pristine (110) face of NiAl, ordered monolayer of the phosphonic acid C4H11O3P (R-PO(OH)2 → RPO3H* + ½ H2, R = butyl), coverage 3.46 molecules nm⁻², 2 per surface cell | optB88-vdW on rev-vdW-DF2 geometries (remark: not checked against measurements; noisy by about 0.05 eV) | bare-substrate work function: 4.89 eV
pristine (110) face of RuO<sub>2</sub>, ordered monolayer of the alcohol C8H18O (R-OH → RO* + H*, R = octyl, H* on a surface anion), coverage 2.55 molecules nm⁻², 1 per surface cell | optB88-vdW on rev-vdW-DF2 geometries (remark: not checked against measurements; r2SCAN+rVV10's magnetism here may be an artefact; noisy by about 0.05 eV) | bare-substrate work function: 5.75 eV
clean Al(111) single-crystal surface, ordered monolayer of the carboxylic acid C3H6O2 (R-COOH → RCOO* + ½ H2, R = ethyl), coverage 4.84 molecules nm⁻², 1 per surface cell | BEEF-vdW on rev-vdW-DF2 geometries (remark: not checked against measurements) | bare-substrate work function: 4.32 eV